First-principles data

compound & space group & system & theory & remark & result \\
\hline
Li17CoO18 & Cm, no. 8 & two solute atoms near each other & r2SCAN & - & total spin magnetic moment of the cell 4 μ_B; largest local spin magnetic moment μ_spin 1.759 μ_B \\
(110)-oriented Ir4CoAl5 surface & P4/mmm, no. 123 & film 8.4 angstroms in thickness & r2SCAN & doubtful & work function φ 5.10 eV \\